Calculated properties

gaseous GaF2(NH2)⁻, doublet, anion of: amidodifluorogallium
functional: ωB97X-D3(BJ)
distance from central Ga to ligand F: 1.836 Å
Ga–N separation: 1.924 Å
θ_F-Ga-F: 108 deg
θ(F–Ga–N): 107 deg

amorphous Al2O3 with 7.2 OH per nm², tricarbonyl(cycloheptatriene)molybdenum adsorbed on a full inhibitor layer of bis(dimethylamino)dimethylsilane (bound by SiMe2(NMe2)2 + H* → SiC4H12N* + C2H7N; 1.8 per nm²), 1.11 nm² cell, gas at 10 Pa
functional: transition-state theory on r2SCAN+rVV10
remark: not checked against measurements; one patch of a glass that a learned potential made; the slab has a lower form; with estimated vibrations
log10 θ_mol,eq (fractional, non-reactive) at 250 °C: -8.4

a (100) superlattice of anatase TiO2 and ZrO2, 1 and 1 cation planes in turn, stress-free, space group P21/m, the ideal anatase cell's axes
functional: PBEsol
remark: not checked against measurements
cell length a: 3.917 Å
b lattice parameter: 3.845 Å
c lattice parameter: 10.114 Å
volume per formula unit: 38.03 Å^3
maximum deviation of the cell angles from 90°: 2.9 deg

hydroxylated monoclinic HfO2(-111), with 2.3 terminal OH and 2.3 bridging OH per nm², band of the O-H stretch of OH bonded to Hf (one mode per cell) at the reacting site before the step O-H* + SiMe2(NMe2)2 → O-SiMe2(NMe2)* + HNMe2, 1.3 nm² cell
functional: rev-vdW-DF2
remark: such values missed their lab check in r2SCAN+rVV10
band position (harmonic approximation): 3684 1/cm

reaction RuF* → Ru* + F* on Ru(0001) precovered with 9.8 NH per nm², 1.02 nm² cell
functional: optB88-vdW//rev-vdW-DF2
remark: the same calculation in rev-vdW-DF2 missed its lab check on clean surfaces' barriers; the barrier may be too high, as the path starts above the reactants' lowest state
transition-state energy relative to the adsorbed reactant: 1.50 eV
ΔETS relative to the clean surface (gas-phase reference for both): 1.33 eV

gas-phase reaction Co(MeCp)(C4H6) → Co(C4H6) + MeCp, C4H6: butadiene
functional: CCSD(T)//PBE0-D3(BJ)
remark: not checked against measurements; a ground state's spin is unsure; a large T1 diagnostic
bond dissociation enthalpy at 298 K: 473.8 kJ/mol

RhSn2 (I4/mcm), r2SCAN structure
functional: r2SCAN with spin–orbit coupling
ballistic-limit conductance per cross-sectional area, current crossing the (001) plane: 0.418 ×10¹⁵ S/m²
ballistic-limit conductance per cross-sectional area, current crossing the (100) plane: 0.522 ×10¹⁵ S/m²
ballistic-limit conductance per cross-sectional area, current crossing the (110) plane: 0.494 ×10¹⁵ S/m²
ballistic-limit conductance per cross-sectional area, current crossing the (101) plane: 0.459 ×10¹⁵ S/m²
ballistic-limit conductance per cross-sectional area, current crossing the (111) plane: 0.467 ×10¹⁵ S/m²

conversion of adsorbed CCHCHCHCHCC and adsorbed oxygen into adsorbed CCCHCHCHCC and adsorbed OH on Mo(110)
functional: RPBE//rev-vdW-DF2
transition-state energy relative to the separately adsorbed reactants: 2.09 eV

clean TiN (100) facet, reaction [C4H7O]* + Mo(cht)(CO)3 → [C4H7O]Mo(cht)(CO)2* + CO (Mo(cht)(CO)3 = tricarbonyl(cycloheptatriene)molybdenum) at a full inhibitor layer of butanal (bound by butanal → C4H7O* + ½ H2; 5.6 per nm²), less one molecule per cell,, 1.78 nm² cell
functional: optB88-vdW//r2SCAN+rVV10
remark: not checked against measurements; the separated products may be too high
E(separated products) − E(separated reactants): 1.53 eV

the aqueous conversion of [Bi(C5H7O2)(H2O)6]²⁺ (square antiprismatic, singlet, ligand bound by 2 carbonyl O) to [Bi(C5H7O2)(H2O)5]²⁺ (pentagonal bipyramidal, singlet, ligand bound by 2 carbonyl O), balanced by liquid water; ligand, in any protonation state: acetylacetonate
functional: PBE0-D3(BJ)/SMD//B3LYP-D4 with no outer waters
remark: not checked against measurements
standard Gibbs energy change at 25 °C: -4.1 kJ/mol

gas-phase reaction TiF4 + SiH4 → TiHF3 + SiH3F
functional: ωB97M-V//PBE0-D3(BJ)
remark: not checked against measurements
enthalpy of activation, ΔH‡, at T = 298 K for a single step, with separated reactants as the zero of enthalpy: 106.8 kJ/mol
single-step Gibbs energy of the transition state relative to separated reactants at 298 K and 1 bar: 144 kJ/mol
single-step Gibbs energy of the transition state relative to separated reactants at 500 K and 1 bar: 170 kJ/mol
single-step Gibbs energy of the transition state relative to separated reactants at 700 K and 1 bar: 197 kJ/mol

quartz-type GeO2, lithium interstitial defect, with the pure elements as reservoirs
functional: rev-vdW-DF2 with HSE06 band edges
remark: a lower state may be missing; not checked against measurements
formation energy with the Fermi level at midgap: -3.33 eV
ground-state defect charge for EF − EV = Eg/2: 1 e

InGaZnO4 (amorphous, low density, 5.24 g/cm³), O atom (bonded to 4 In; 2.94 Å from the defect) at an O vacancy holding one H (charge +1; as H on metal; the missing O was bonded to 1 In and 2 Zn; nearest metals Zn at 1.8 Å, In at 2.2 Å, Zn at 2.9 Å, Ga at 3.1 Å and Ga at 3.2 Å)
functional: HSE06 on r2SCAN geometries
remark: such values missed their lab check; a learned potential made the glass
oxygen-17 quadrupolar coupling C_Q: 2.43 MHz

CoCl2(s) (R-3m), etch reaction CoCl2(s) + 2 HCOOH(g) → Co(HCOO)2(g) + 2 HCl(g)
functional: r2SCAN+rVV10
energy change of the overall reaction per etched atom: 2.67 eV

wurtzite-structure Al0.83Sc0.17N with 16.7% of its cation sites occupied by Gd, stress-free, one quasi-random Al32Sc8Gd8N48 cell
functional: r2SCAN
static relative permittivity εr normal to c at constant strain: 10.31
c-axis static dielectric constant, strain-clamped: 13.03

gas-phase reaction ZnCl2(NMe3) → ZnCl2 + NMe3
functional: PBE0-D3(BJ)
remark: not checked against measurements
bond dissociation enthalpy at 298 K: 99.0 kJ/mol
ΔS(298 K, 1 bar) for the reaction: 134 J/(mol K)

monatomic nitrogen adsorbed on the (110) facet of NiAl terminated by both Al and Ni after uptake of 10.7 oxygen adatoms per square nanometer, 0.94 nm² cell
functional: r2SCAN+rVV10//rev-vdW-DF2
remark: the same calculation in rev-vdW-DF2 missed its lab check on clean surfaces; the surface itself rearranges
E_f (vs. NH3(g), H2(g)): 0.19 eV
shift in adsorption energy vs. the clean surface (positive if weaker): -0.24 eV

HF2⁻ attack on a Si(OH)F2-OSiH3 cluster representing SiO2 with Si–O bond rupture in aqueous medium, 6 further explicit waters, etchant at 1 mol/L, associative path
functional: LC-ωPBE-D3(BJ)/SMD//B3LYP-D4
remark: this method missed its lab check
ΔG‡ of TS4 (Si–O bond scission) measured from the separated reactants at 25 °C: 15.3 kJ/mol
Gibbs free energy of the product complex relative to the separated reactants at 25 °C: -9.5 kJ/mol

amorphous SiO2 of ordinary density, built by bond switching, reaction Si-O + HF → Si-F + H-O of one molecule with one Si-O bond, at one 1.64 Å bond picked for a low transition state, with the attacked Si bonded to 4 O, and the leaving O to 2 Si at an angle of 129° to the bond
functional: PBE0-D3(BJ) on r2SCAN+rVV10 geometries
remark: barely checked against measurements; the glass is a bond-switching model; probably about 0.2 eV too low, to judge by coupled cluster on molecules; the highest of 2 saddles
energy of the activated complex relative to the free gas and the bare glass: 0.46 eV
ΔE‡ relative to the molecule's lowest minimum beside the bond: 0.94 eV

Si2N2O (Cmc21), vacancy of N, charge +2, spin 1/2, about C1 symmetry, nucleus: N with 3 Si at 1.68 to 1.75 Å, 3.21 Å from the atom with the most spin
functional: r2SCAN on HSE06 geometries
remark: this charge is never the stable one
e²Qq/h (¹⁴N): -1.65 MHz
spin density integrated over the atom's Voronoi cell: 0.092 electrons

MgO(s) (Fm-3m), etch reaction MgO(s) + 2 Hhfac(g) → Mg(hfac)2(g) + H2O(g)
functional: r2SCAN+rVV10
energy change of the overall reaction per etched atom: 0.04 eV

zinc-blende BP, tantalum interstitial defect
functional: HSE06
remark: a lower state may be missing; this method missed its lab check
lower end of the stable charge-state range: -1 e

HfF4(100), reaction Hf(CH3COO)* + F* + CH3COOH(g) → Hf(CH3COO)2* + HF(g) at a top Hf atom (originally bonded to 6 F), 1.52 nm² cell
functional: r2SCAN+rVV10
remark: not checked against measurements
energy of reaction for ligand uptake: -0.53 eV

Si (Fd-3m), recoiling Si atom, bonded to 4 Si, 144-atom cell at 0 K, kicked along [0.69 1 -0.38], 54° from pointing at a bonded neighbour, on a line that passes 1.2 Å from the Si atom 4.3 Å ahead, one trajectory after a recoil of 11.9 eV
functional: r2SCAN molecular dynamics
E_pot(t = 36.32 fs) − E_pot(perfect crystal): 7.77 eV
E_pot(t = 57.32 fs) − E_pot(perfect crystal): 9.21 eV
E_pot(t = 85.49 fs) − E_pot(perfect crystal): 10.50 eV